[DFT-PBEsol] C1 Si1 Ta2 [P63/mmc]: E_f = -0.61 eV/atom
[WC] RbTl3I4 [Cmmm]: E_f = -0.94 eV/atom